| crystal | symmetry | method | remark | formation energy [eV per atom] |
|---|---|---|---|---|
| CaCu2Ga | R-3m, rhombohedral | RPA@r²SCAN | - | -0.24 |
| La3CuHfS7 | P6_3, hexagonal | PET-OMat-S (machine-learned potential) | doubtful: it relaxed to a cell whose proportions differ from the given one's by over 8% | -1.80 |
| AuBiAs | P2_13, cubic | WC | - | 0.05 |
| CuInSeS | P-4, tetragonal | SCAN+rVV10 | doubtful: it includes the strain energy of another functional's geometry | -0.56 |
| AgRh2CoAl4 | R-3m, rhombohedral | GGA-PBEsol | - | -0.65 |
| ScHf2As | Cmcm | WC | doubtful: it includes the strain energy of another functional's geometry | -0.66 |
| Mg4RhAu | Cmmm, orthorhombic | GGA-PBEsol | - | -0.38 |
| CdH12TeO9 | R3, rhombohedral | HSE06 hybrid DFT | - | -1.09 |
| carbon diselenide (CSe2) | P4_2/mnm, tetragonal | GGA-PBEsol | doubtful: it includes the strain energy of another functional's geometry | 0.85 |
| KAg2BiCl6 | R-3, rhombohedral | PET-MAD-S 1.6 (machine-learned potential) | - | -1.19 |
| Sr2Ni4Mg3Zn3 | P2/m, monoclinic | AM05 | - | -0.11 |
| LiMgSc8Cu2Zn4 | P2/m, monoclinic | N12 | doubtful: it includes the strain energy of another functional's geometry | -0.17 |